DFT results

formula & symmetry & system & method & remark & static dielectric constant & experiment \\
\hline
O-form P2O5 & - & - & GGA-PBEsol & - & 4.9 & - \\
HfO2 & Pca21 & - & r2SCAN meta-GGA & - & 21.6 & HfO2 (orthorhombic ferroelectric, Pca21): static permittivity 30 (approximate value, polycrystalline film) \\
monoclinic BaCaAg4S4 & C2/m & - & r2SCAN meta-GGA & doubtful & 20.2 & - \\
monoclinic PbZn3TeS3 & Pm & - & GGA-PBEsol & - & 13.1 & - \\
CaHOI & P63mc & at 1.5 GPa & GGA-PBEsol & - & 8.1 & - \\
tetragonal PoGa2Se4 & I4/m & - & r2SCAN meta-GGA & - & 14.6 & - \\
LiTaRuPb & F-43m & - & GGA-PBEsol & - & 42.3 & - \\
tetragonal CsRb2KS2 & P-4m2 & +3.6% axial strain along [100] at fixed cross-section & r2SCAN meta-GGA & - & 6.6 & - \\
β-TaNO & P21/c & -2% isotropic strain within the (001) plane & GGA-PBEsol & - & 24.8 & - \\
rhombohedral HgBe3S3Se & R3m & -2% axial strain in the [11-20] direction & GGA-PBEsol & doubtful & 10.7 & - \\
Sr2LuAsO6 & Fm-3m & - & r2SCAN meta-GGA & - & 23.8 & - \\
pyrite-type GeN2 & Pa-3 & +0.5% isotropic strain within the (001) plane & r2SCAN meta-GGA & - & 15.0 & - \\
K2AcLaSe4 & P2/m & - & r2SCAN meta-GGA & - & 11.6 & - \\
cubic TaRuBi & F-43m & - & GGA-PBEsol & doubtful & 35.6 & - \\
Sc3GaAlN5 & R3m & - & GGA-PBEsol & - & 12.1 & - \\
monoclinic CsKAuP & P21/m & pressurized to 2 GPa & r2SCAN meta-GGA & doubtful & 10.9 & - \\
tetragonal Li2TlAsO4 & I-42m & - & GAM & - & 13.6 & - \\
SrHN & Cmcm & - & GGA-PBEsol & doubtful & 12.7 & - \\
rhombohedral LaIrH6 & R-3m & -1.2% isotropic strain within the (11-20) plane & GGA-PBEsol & - & 26.2 & - \\
monoclinic Mg2HfO4 & C2/m & -1.5% isotropic strain within the (100) plane & GGA-PBEsol & - & 13.0 & - \\
trigonal CsPbO6I & P312 & - & r2SCAN meta-GGA & - & 8.1 & - \\
rhombohedral MgAgI3 & R-3 & - & r2SCAN meta-GGA & - & 7.1 & - \\
RbKZnO2 & I4mm & - & r2SCAN meta-GGA & - & 6.6 & - \\
orthorhombic BaSbO2Cl & Cmcm & - & GGA-PBEsol & - & 11.5 & - \\